First-principles data

* Al(111) + 3.6 S/nm² (adsorbed on the bare surface), reaction S(g) → S(surface), 0.83 nm² slab cell: RPBE//r2SCAN+rVV10 (remark: r2SCAN+rVV10 missed its lab check) ΔEr averaged over coverage from 0 to this value -4.54 eV
* (-111) surface of monoclinic HfO2, bare at first, then loaded with 1.5 HCl per nm², reaction HCl(g) → HCl(surface, split or whole), 1.31 nm² slab cell: rev-vdW-DF2//r2SCAN+rVV10 (remark: not checked against measurements) ΔEr averaged over coverage from 0 to this value -1.90 eV, average reaction energy from 0.8 per nm² to this coverage -1.89 eV
* Cu(110) + 8.4 Cl/nm² (adsorbed on the bare surface), reaction HCl(g) → Cl(surface) + 1/2 H2(g), 0.72 nm² slab cell: rev-vdW-DF2//r2SCAN+rVV10 (remark: r2SCAN+rVV10 missed its lab check) ΔEr averaged over coverage from 0 to this value -1.12 eV
* silicon (111) surface, initially bare with a (2×2) adatom and rest-atom structure, with 1.3 × 10¹⁴ H atoms/cm² adsorbed, reaction 1/2 H2(g) → H(surface), 1.53 nm² slab cell: r2SCAN+rVV10 (remark: this method missed its lab check on metals) ΔEr averaged over coverage from 0 to this value -0.94 eV
* initially clean amorphous Al2O3 with 7.2 O atoms per nm² each replaced by 2 Cl, reaction O(surface) + Cl2(g) → 2 Cl(surface) + 1/2 O2(g), 1.11 nm² slab cell: HSE06//r2SCAN+rVV10 (remark: not checked against measurements; a rebuilt layer, which a real surface needn't reach; one patch of a glass that a learned potential made) ΔEr averaged over coverage from 0 to this value 0.18 eV
* rearranged form of bare β-Si3N4(0001), after replacing 2 N by 3 O at 2.0 places per nm², reaction 2 N(surface) + 3 H2O(g) → 3 O(surface) + 2 NH3(g), 1.50 nm² slab cell: HSE06//r2SCAN+rVV10 (remark: not checked against measurements; a rebuilt layer, which a real surface needn't reach; its edge-sharing tetrahedra may be unusually reactive) ΔEr averaged over coverage from 0 to this value -5.49 eV, average reaction energy from 1.3 per nm² to this coverage -6.51 eV
* initially clean m-ZrO2(-111) after O → 2 F exchange at 10.5 O sites per nm², reaction O(surface) + F2(g) → 2 F(surface) + 1/2 O2(g), 1.33 nm² slab cell: HSE06//r2SCAN+rVV10 (remark: not checked against measurements; a rebuilt layer, which a real surface needn't reach) ΔEr averaged over coverage from 0 to this value -4.63 eV
* initially bare Ir(111), after adsorbing 7.9 F per nm², reaction HF(g) → F(surface) + 1/2 H2(g), 0.76 nm² cell: r2SCAN+rVV10 (remark: this method missed its lab check) ΔEr averaged over coverage from 0 to this value 0.19 eV
* initially bare Mo(100), after adsorbing 5.1 S per nm², reaction H2S(g) → S(surface) + H2(g), 0.79 nm² cell: RPBE//r2SCAN+rVV10 (remark: r2SCAN+rVV10 missed its lab check; r2SCAN+rVV10's magnetism here may be an artefact) ΔEr averaged over coverage from 0 to this value -2.97 eV
* initially bare Ge(100), with buckled dimers (p(2×2)), after adsorbing 3.1 O per nm², reaction O(g) → O(surface), 1.28 nm² cell: rev-vdW-DF2//r2SCAN+rVV10 (remark: r2SCAN+rVV10 missed its lab check on metals; a rebuilt layer, which a real surface needn't reach) ΔEr averaged over coverage from 0 to this value -5.70 eV
* initially bare Si0.5Ge0.5(100), with buckled dimers (p(2×2)), after adsorbing 0.8 HF per nm², reaction HF(g) → HF(surface, split or whole), 1.23 nm² slab cell: (RPA+rSE)@PBEsol//r2SCAN+rVV10 (remark: r2SCAN+rVV10 missed its lab check on metals; one random arrangement of the alloy) ΔEr averaged over coverage from 0 to this value -2.71 eV
* fluorinated wurtzite ZnO(0001) surface with an initial bridging F coverage of 5.6 nm⁻² and 0.9 O atoms per nm² each replaced by 2 F atoms, reaction O(surface) + F2(g) → 2 F(surface) + 1/2 O2(g), 1.08 nm² slab cell: r2SCAN+rVV10 (remark: not checked against measurements; a rebuilt layer, which a real surface needn't reach; the polar slab has an unscreened field) ΔEr averaged over coverage from 0 to this value -5.10 eV
* Pt(111) + 5.0 I/nm² (adsorbed on the bare surface), reaction HI(g) → I(surface) + 1/2 H2(g), 0.80 nm² slab cell: r2SCAN+rVV10 (remark: this method missed its lab check; r2SCAN+rVV10's magnetism here may be an artefact) ΔEr averaged over coverage from 0 to this value -1.83 eV